Compound & Symmetry & Case & Method & Remark & Result \\
\hline
Ge$_{2}$Sb$_{4}$STe$_{7}$ & Cm, #8 & - & HSE06 & - & computed energy gap between occupied and unoccupied states 0.124 eV \\
HgZn2SeTe2 & Cm & - & BEEF-vdW & - & computed energy gap between occupied and unoccupied states 0.000 eV \\
cubic spinel zinc gallate & - & Se replacing Zn, doped with 12.5% selenium & PBEsol+D3(BJ) & - & computed energy gap between occupied and unoccupied states 0.816 eV \\
cadmium stannate & C2/m, #12 & neutral vacancy on the Cd sublattice, 28-site supercell & DD-PBE0 & - & computed energy gap between occupied and unoccupied states 0.713 eV; cell spin magnetic moment 2 Bohr magnetons; largest local magnetic moment (spin contribution) 0.611 Bohr magnetons \\
SnSb2Te4 & R-3m & Ga substituting for Sb, 1 in 8 & r2SCANh & - & computed energy gap between occupied and unoccupied states 0.295 eV \\
HgSe & P42/mnm & Ga substituting for Hg, 1 in 16 & SCAN+rVV10 & - & computed energy gap between occupied and unoccupied states 0.000 eV \\
Y2VO5 & C2/c & N substituting for O (site 2 of 5), 1 in 20 & WC & - & computed energy gap between occupied and unoccupied states 0.058 eV \\
AuLi$_{7}$N$_{2}$ & Cmmm, #65 & Si replacing N, 1 out of 12 & r2SCAN+rVV10 & doubtful: the moment doesn't fit the electron count, so bands are partly filled on this k-mesh & computed energy gap between occupied and unoccupied states 0.000 eV \\
CaAsSe$_{3}$ & P1, #1 & S replacing As (site 1 of 2), 1 out of 6 & DD-r2SCANH & - & computed energy gap between occupied and unoccupied states 0.582 eV; cell spin magnetic moment 1 Bohr magnetons; largest local magnetic moment (spin contribution) 0.259 Bohr magnetons \\
Zn$_{4}$CdMg$_{2}$O$_{7}$ & Cm, #8 & neutral vacancy on the Mg sublattice (site 1 of 2), 28-site supercell & PBEsol & - & computed energy gap between occupied and unoccupied states 0.000 eV \\
lanthanum diselenide & Pma2, #28 & Sb replacing Se (site 4 of 4), 1 out of 16 & PBEsol+D3 & - & computed energy gap between occupied and unoccupied states 0.000 eV \\
Mg$_{5}$CaAs$_{4}$ & P$\bar{3}$m1, #164 & Al replacing Mg (site 1 of 3), 1 out of 35 & DD-RSH-CAM & - & computed energy gap between occupied and unoccupied states 0.557 eV; cell spin magnetic moment 1 Bohr magnetons; largest local magnetic moment (spin contribution) 0.231 Bohr magnetons \\